Computed values

SnI₃ (R3̄) was studied in r2SCAN+rVV10, where its formation energy per atom equals -0.37 eV/atom.
Within r²SCAN, YMn3O6 (C2/m) is found to have an atomic volume of 11.5 Å3/atom.
Within r²SCAN, Cs₂Ba₂U₂O₉ (P1) (non-spin-polarized) is found to have a calculated minimum direct band gap of 2.13 eV.
MnFe4Al8 (I4/mmm) was studied in r²SCAN, where its atomic volume equals 12.5 Å3/atom.
Cs₂CaScI₆ (Imm2) was studied in r2SCAN+rVV10, where its magnetic moment per atom equals 0.00 μB/atom.
CsCoMnF₆ (C2/m) was studied in r2SCAN+U, where its atomic volume equals 15.8 Å3/atom.
Ni₄Pt₅Al₉ (P3̄m1) was studied in GGA-PBE, where its shear elastic modulus equals 37.2 GPa and its Young's modulus equals 104 GPa.
γ2-Mn5Al8 (R3m) (double counting: fixed, kelvin: 600) was studied in PBEsol+DMFT at 600 K with a fixed double counting, where its magnetic-ion character at the poorer band edge in DMFT, set to 0 if gapless or if a wide band determines the gap equals 0.0 % and its average long-lived magnetic moment of the Mn atoms from DMFT equals 1.9 μ_B.